Calculated properties

Formula; Symmetry; Case; Functional; Remark; Surface energy σ [J/m²]
BiAuTe; C2/m; (100) surface; r2SCAN+rVV10; -; 0.28
CoN36W18Zn17(01-11) surface; P-3m1, trigonal; -; DFT (r2SCAN); perhaps lowered by a distortion; 2.29
Mn5Ga; C2/m; (20-1) surface; DFT (r2SCAN); -; 1.63
Ta4GaB; P4/nbm; (112) surface; DFT (r2SCAN); -; 2.88
LiCrMo2O8; P-1; (100) surface; r2SCAN+U; -; 0.52
CuMg3Sc4(001) surface; P4/mmm, tetragonal; -; DFT (r2SCAN); -; 1.02
4H-BaMnO3(11-20) surface; -; -; r2SCAN+U; -; 1.18
Cd2Mg2SeTe3(11-1) surface; C2, monoclinic; -; r2SCAN+rVV10; -; 0.44
MgAgSb; I-4c2; (001) surface; DFT (r2SCAN); -; 0.50
YCuTe2; P3m1; (11-20) surface; r2SCAN+rVV10; -; 0.68
CuGaSeTe(20-1) surface; Cc, monoclinic; -; DFT (r2SCAN); -; 0.38
MoTa(010) surface; Cmmm, orthorhombic; -; r2SCAN+rVV10; -; 3.05
AuNb6Rh(111) surface; Pm-3, cubic; -; DFT (r2SCAN); -; 2.52
CdCu2GeSe2Te2(100) surface; C2, monoclinic; -; r2SCAN+rVV10; may be polar; 0.84
B4Mo3Ti3(120) surface; Amm2, orthorhombic; -; DFT (r2SCAN); -; 3.27
Fe2Ir3(01-15) surface; R-3m, rhombohedral; -; DFT (r2SCAN); -; 2.26
Ca6O8Ti(210) surface; Fm-3m, cubic; -; DFT (r2SCAN); -; 1.22
Nb5Si2As; I4/mcm; (110) surface; DFT (r2SCAN); -; 2.27
Cs6MgO4(21-30) surface; P6_3mc, hexagonal; -; r2SCAN+rVV10; perhaps lowered by a distortion; 0.19
CuS2Sb(104) surface; Pnma, orthorhombic; -; DFT (r2SCAN); -; 0.25
GaNb36Si23(011) surface; Pmm2, orthorhombic; -; DFT (r2SCAN); -; 2.19
Ge5Te6; C2; (001) surface; DFT (r2SCAN); -; 0.11
Na2ZnSnS4; I-4; (100) surface; DFT (r2SCAN); -; 0.42
CaHg3Mg8Se12(10-1) surface; P1, triclinic; -; DFT (r2SCAN); -; 0.40